First-principles data

Compound	Space group	Case	Method	V/N [Å3/atom]
Ga$_{7}$Ti	Fm$\bar{3}$m, no. 225	-	DFT (r2SCAN)	16.6
Au$_{7}$PdCu	P312, no. 149	-	EAM (force field)	16.2
W$_{3}$Ti$_{2}$Ta$_{3}$	Immm, no. 71	under uniaxial strain of -1.6% in the [001] direction	DFT (PBEsol)	16.4
Bi$_{2}$NiRuTi$_{2}$	I$\bar{4}$2d, no. 122	+1.6% biaxial strain parallel to (001)	DFT (r2SCAN)	19.7